Calculated properties

Ta2MoCo(110) surface [Fm-3m], 4.5 Å film
functional: DFT (PBE)
average nearest-neighbor distance: 2.525 Å
film thickness (nucleus to nucleus): 2.188 Å
minimum interatomic distance: 2.501 Å

Ca2Zn2S3Se [P3m1]
functional: DFT (PBE)
unit cell dimension a: 4.165 Å
c-axis length: 13.98 Å
ρ: 3.053 g/cc
average nearest-neighbor distance: 2.512 Å
minimum interatomic distance: 2.348 Å

TiMo2 [Fmmm]
functional: DFT (PBEsol)
computed band gap: 0.00 eV

zirconium ditelluride [P-3m1], freestanding sheet, 4 layers
functional: DFT-LDA
average DOS within approximately ±0.2 eV of the Fermi level: 0.344 states/eV per atom

CdMgHg2STe3 [Pm]
functional: DFT (PBE)
volume per atom: 33.3 A^3/atom

MgGePb2N4 [I-4], In substituting for Ge, 1 in 4
functional: DFT-LDA
average DOS within approximately ±0.4 eV of the Fermi level: 0.240 states/eV per atom

HfSSe [Pm], As substituting for S (site 1 of 4), 12.5% As
functional: PBE+D3(BJ)
unit cell dimension a: 6.340 Å
cell parameter along the b axis: 3.666 Å
c-axis length: 11.73 Å
⟨dNN⟩ (dopant site, 3-fold coordination): 2.679 Å
ΔV/V (per-atom volumes): -0.835 %

Ga4PAsSb2 [Cm]
functional: PET-OMat-S (machine-learned potential)
G_Hill: 34.73 GPa
Hill Young's modulus EH: 85.72 GPa
Poisson's ratio νH in the Hill approximation: 0.234
HV (empirical estimate): 5.245 GPa
polycrystalline longitudinal elastic wave velocity vl: 4.460 km/s
transverse wave speed cT in a polycrystalline solid: 2.628 km/s

sodium antimonite(001) surface [C2/c], 8.7 Å film
functional: r2SCAN meta-GGA
electron affinity: 2.57 eV

anti-Ruddlesden-Popper Sr4Sb2O(100) surface, 9.9 Å film
functional: DFT (PBEsol)
computed smallest direct gap: 0.423 eV

PtNiSi2, thin film exposing the (010) face, about 12 Å thick (on the ordered crystal's own axes)
functional: DFT (PBE)
E_vac − EF: 4.70 eV

h-BN-type magnesium oxide(0001) surface, 10.6 Å film
functional: r2SCAN meta-GGA
remark: doubtful: it includes the strain energy of another functional's geometry
surface formation energy: 1.02 J/m^2
experimental value: MgO (Fm-3m): mean surface energy = 1 J/m² (298 K)

SnSiO4(110) surface [I4_1/amd], 9.3 Å film
functional: HSE06@PBE
electron affinity: 5.86 eV

Zn2SeS [P3m1], neutral vacancy on the S sublattice (V_S) (site 2 of 2), 32-atom cell
functional: r²SCAN+D3(BJ)-ATM
computed largest gap near EF: 1.966 eV
computed electronic gap between occupied and empty levels: 1.966 eV

α-ThSi2-type LaSi2 [I41/amd], (100) surface, 8.5 Å film
functional: DFT (PBEsol)
surface formation energy: 1.18 J/m^2

lautite (CuAsS), (010) slab, 3.8 Å film
functional: DFT (PBEsol)
VBM depth below vacuum: 5.04 eV

Ge4P2BrCl, Se incorporated on the Cl sublattice (Se_Cl) in a sheet, 1 in 4
functional: MACE-MPA-0 (machine-learned potential)
substitution energy: 0.75 eV

A15 Mo3Ge [Pm-3n]
functional: DFT (PBEsol)
average DOS within approximately ±0.4 eV of the Fermi level: 0.508 states/eV per atom

CsKH2F4 [I422]
functional: PBE+D3
computed band gap: 6.46 eV

HfTiSi4 [Amm2]
functional: r2SCAN meta-GGA
average DOS within approximately ±0.4 eV of the Fermi level: 0.249 states/eV per atom

HfMo [Cmmm]
functional: rev-vdW-DF2
average DOS within approximately ±0.2 eV of the Fermi level: 1.045 states/eV per atom
average electron speed at the Fermi level: 5.387 10⁵ m/s

Zn4Se3Te [P3m1]
functional: DFT (PBEsol)
elastic stiffness constant C13: 34.61 GPa
elastic stiffness constant C33: 116.5 GPa
elastic stiffness constant C44: 21.57 GPa
Poisson's ratio νH in the Hill approximation: 0.308

Ag [Fm-3m], (001) surface, 6.1 Å film
functional: DFT (PBEsol)
E_vac − EF: 4.46 eV
experimental value: work function = 4.64 eV (fcc, single crystal, (001) face)

sodium thiophosphate, thin film exposing the (001) face, about 14 Å thick (on the ordered crystal's own axes), with Se for the outermost S
functional: WC
electron affinity: 3.63 eV

GaB2As3(100) surface [Imm2], 5.4 Å film
functional: PBE+D3
remark: doubtful: the gap is so narrow that the bands may be crossed or inverted
computed band gap: 0.03 eV

W2Mo2SSe7 [P3m1], neutral Se-on-W antisite (Se_W) (next to 6 Se), 36-atom cell, from the pure elements
functional: PBE+D3(BJ)
formation energy: 4.74 eV

CdZnS2 [P-4m2], neutral Zn-on-Cd antisite (Zn_Cd), 32-atom cell, from the pure elements
functional: PET-OMat-S (machine-learned potential)
formation energy: -0.31 eV

HfZr2SeS5, freestanding sheet
functional: HSE06 hybrid DFT
VBM depth below vacuum: 6.74 eV

TaVN2 [P-6]
functional: vdW-DF-cx
computed band gap: 0.00 eV

SnPt3S2Se6 [P3m1], P incorporated on the Se sublattice (P_Se) (site 6 of 6), 1 in 24
functional: GFN1-xTB (tight binding)
average DOS within approximately ±0.4 eV of the Fermi level: 0.258 states/eV per atom

titanium, thin film exposing the (10-10) face, about 10 Å thick
functional: DFT (PBE)
average DOS within approximately ±0.2 eV of the Fermi level: 1.614 states/eV per atom

C14 TaCo2 [P63/mmc]
functional: WC
average DOS within approximately ±0.4 eV of the Fermi level: 1.391 states/eV per atom